Calculated properties

formula	system	method	Rh-C distance in the transition state (breaking bond) [Å]	magnitude of the transition state's imaginary frequency (rigid slab) [cm-1]	net Bader charge on the adsorbate in the transition state [e]	zero-point correction to the forward barrier [eV]
reaction Rh(acac)(CO)2* → Rh(acac)(CO)* + CO* on Rh(111) precovered with 5.1 H per nm²	1.57 nm² cell, acac: acetylacetonate	rev-vdW-DF2	2.66	231	-0.25	-0.03